First-principles data

Formula & Space group & Case & Method & Remark & Result \\
\hline
pristine (001) facet of m-HfO₂ & - & surface Hf atom (bonded to 6 O, and to Cl of the adsorbate; 1.0 Å below the adsorbate-free surface's top heavy atom) beside reacted MoO2Cl2 (split into ClMoO2 (on Hf and O) and Cl (on Hf)), coverage = 0.95/nm2 & r2SCAN ΔSCF on r2SCAN+rVV10 geometries & its lab check passed, but had no case like this; the surface is metastable, as it has a lower form; other products may be lower; less sure for a transition metal in a compound & Hf 4f7/2 core-level shift with respect to the substrate line -0.10 eV; Hf 4f7/2 core-level shift excluding final-state screening, relative to the same line of the substrate -0.18 eV; Hf 4f7/2 XPS shift due to final-state effects, measured from the substrate's own peak 0.08 eV \\
the reaction CH3C(CH2)CH3* → CH3C(CH2)CH2* + H* on Si-terminated tetragonal MoSi2(112) & - & - & r2SCAN+rVV10//rev-vdW-DF2 & not checked against measurements & ΔE_rxn (species adsorbed separately) -0.24 eV \\
TiOsGe & Ima2, No. 46 & relaxed using the r2SCAN functional, c the shortest axis and b the longest & r2SCAN + Boltzmann transport with a constant mean free path & this method missed its lab check; the mean Hall coefficient's sign depends on the scattering that is assumed; the bands' parts of the mean Hall coefficient nearly cancel, so unequal scattering could change even its sign; so anisotropic that a polycrystal's value can lie far from the mean & ordinary RH at 295 K (H ∥ a, low-field limit, negative if electron-like) -1.88 ×10⁻¹⁰ m³/C; weak-field ordinary Hall coefficient at 295 K with the magnetic field along the b axis 12.2 ×10⁻¹⁰ m³/C; initial slope dρ_H/dB of the ordinary Hall resistivity at 295 K for B ∥ c (negative if electron-like) -8.63 ×10⁻¹⁰ m³/C; ordinary Hall coefficient R0 in the weak-field limit at 295 K, averaged over directions (negative for electron-like carriers) 0.572 ×10⁻¹⁰ m³/C \\
B on the Si sublattice at the Σ5 (310)[001] symmetric tilt GB of CoSi₂ with the fluorite structure & - & one segregated atom for every 0.89 nm² of boundary & RPBE & not checked against measurements; the host has moments that may be an artifact; the fracture surfaces are metastable & Rice-Wang change in work of separation per solute atom, solute at its most stable site on either fracture surface (negative if embrittling) -0.15 eV \\
Ba-doped antipolar orthorhombic Pbca ZrO₂ with 3.12% Ba on the cation sites and 1.56% charge-compensating O vacancies on the O sites & - & Zr₃₁BaO₆₃ SQS supercell, one configuration, matched to the polar phase's (111) plane at -3% biaxial strain, own lowest-energy orientation & r2SCAN+rVV10 & - & CN_eff(Ba) 7.1; mean bond length at Ba sites 2.613 Å; CN_eff(Zr) 6.7; mean bond length at Zr sites 2.126 Å; CN_eff(O) 3.3; mean bond length at O sites 2.126 Å \\
K2Cu5Te5 & Cmcm & r2SCAN structure, axes a < b < c & r2SCAN + Boltzmann transport with a constant mean free path & this method missed its lab check; without dispersion, so weakly bound layers or chains may lie too far apart; may not be converged; so anisotropic that a polycrystal's value can lie far from the mean; numerically unsure, as it hardly conducts in one direction & effective carrier density derived from the magnitude of the averaged Hall coefficient at 295 K 0.0391 ×10²² cm⁻³ \\
amorphous InGaO_x (In/Ga = 2/1) & - & Ga atom (bonded to 4 O; to 5 O without the defect; 2.23 Å from the defect) at an O vacancy (charge +2; the missing O was bonded to 2 In and 2 Ga; nearest metals Ga at 2.2 Å, In at 2.6 Å, In at 2.7 Å, Ga at 2.7 Å and Ga at 3.4 Å) & LAK on r2SCAN geometries & such values missed their lab check; a learned potential made the glass & NQCC C_Q for Ga-71 17.5 MHz \\
2H-MoS₂ & P6₃/mmc, No. 194 & F replacing S (F_S), using elemental reference phases for the atomic chemical potentials & r2SCAN+rVV10 with HSE06 band edges & not checked against measurements & defect formation energy with EF halfway between the VBM and CBM -0.57 eV; most stable charge state with the Fermi level at midgap 0.00 e \\
amorphous InZnO_x (In/Zn = 1/1) & - & O atom (bonded to 2 In and 2 Zn; 2.91 Å from the defect) at an O vacancy (charge 0; the missing O was bonded to 2 In and 3 Zn; nearest metals Zn at 1.7 Å, In at 2.0 Å, Zn at 2.2 Å, Zn at 2.6 Å and In at 2.6 Å) & r2SCAN meta-GGA & such values missed their lab check; a learned potential made the glass & ¹⁷O quadrupolar coupling constant C_Q -2.01 MHz; EFG tensor asymmetry 0.63 \\
diamond cubic Si & - & interstitial Hf (Hfᵢ), ground-state configuration along the migration path & HSE06 hybrid DFT & the same calculation in r2SCAN missed its lab check & V_rel (q = 0) 11.3 Å3 \\
α-cristobalite SiO2(101) with 4.9 single silanols per nm² & - & reaction O-Hf(C5H5)(OH)2* + H2O → O-Hf(OH)3* + CpH (co-reactant's ligand exchange; following O-H* + HfCp(NMe2)3 → O-Hf(C5H5)(NMe2)2* + HNMe2 and then O-Hf(C5H5)(NMe2)2* + H2O → O-Hf(C5H5)(NMe2)(OH)* + HNMe2 and then O-Hf(C5H5)(NMe2)(OH)* + H2O → O-Hf(C5H5)(OH)2* + HNMe2; the grafted Hf is bonded to one O of the surface), 1.63 nm² cell & HSE06-D3(BJ)//r2SCAN+rVV10 & not checked against measurements & binding energy before reaction (negative if bound) -0.74 eV; reaction energy from separated reactants to separated products 0.43 eV; energy change from the separated reactants to the separated products, at the energetically preferred site found 0.31 eV; energy of the adsorbed products relative to the separated reactants, before desorption 0.00 eV; E_des (product) 0.44 eV \\
InGaZnO₄ & P2/m, No. 10 & Co replacing Ga (Co_Ga), cations ordered, energetically most favourable configuration at each charge & r2SCAN meta-GGA & the spin is unsure; not checked against measurements & defect relaxation volume in charge state +1 at EF = E_VBM -0.3 Å3; defect relaxation volume in charge state +1 at EF = E_CBM 2.8 Å3 \\
isolated ZrO₂(111) slab of 2 cation planes built from the cubic P-43m phase & - & bare surfaces & r2SCAN+rVV10 & not checked against measurements & E_rel of the parent crystal (reference: bulk monoclinic P21/c) 88.4 meV per cation \\
amorphous Si3N4 with 4.3 NH2 and 4.3 NH per nm² & - & etch step (*N)3Si(NH2) + HF(g) → (*N)2SiF(NH2) + *NH (HF breaking the Si-N back bond, with a neighbouring group of the surface as the proton's relay), at the Si that starts bonded to N at 1.72, N at 1.75, N at 1.77 and N at 1.77 Å, whose 1.77 Å bond breaks, 1.16 nm² cell & HSE06-D3(BJ)//r2SCAN+rVV10 & one patch of a glass that a learned potential made; one site of one small amorphous model; the saddle covers only a later part of the step; the surface is metastable, as it has a lower form & calculated thin-slab bandgap (transition state, surface states included) 4.34 eV \\
*BHCl₂ → *BCl₂ + *H over Ir(111) & - & - & rev-vdW-DF2 & the saddle is mainly another motion than the bond's breaking & length of the breaking B-H bond in the transition state 1.22 Å; magnitude of the imaginary frequency at the transition state in the rigid-slab approximation 374 cm^-1; net Bader charge of the adsorbate at the transition state -0.14 e; ΔZPE‡ (forward) -0.04 eV \\
the gas-phase dissociative ionization e⁻ + SbH3 → SbH2 + H⁺ + 2 e⁻ & - & - & ωB97M-V//ωB97X-D3(BJ) & not checked against measurements & thermochemical threshold at 0 K 16.23 eV \\